Calculated properties

Crystal & Space group & Case & Functional & Calculated direct band gap [eV] \\
\hline
triclinic C₁₄H₁₄N₄O₄ & P1̄ & at 2 GPa & GW (G0W0 from PBE) & 4.000 \\